Calculated properties

Crystal; Space group; Case; Method; Remark; Result; measured
rocksalt tantalum monocarbide; -; (001) face, d_slab = 4.5 Å; PBE; doubtful: it includes the strain energy of another functional's geometry; surface energy σ 1.7 J/m2; TaC (phase not stated): mean surface energy = 1.29 J/m² (1373 K)
trigonal Al1 Ga1 N2; P3m1, no. 156; (11-20) face, d_slab = 7.9 Å; LDA; -; E_vac − E_VBM 6.0 eV; -
cubic cadmium(II) fluoride; -; (110) face, d_slab = 3.9 Å; PBEsol; doubtful: it includes the strain energy of another functional's geometry; surface energy σ 0.5 J/m2; -
CsTlMg2Cl6; P-6m2; -; PET-OMAD-S (machine-learned potential); -; V/N 26 Å³ per atom; -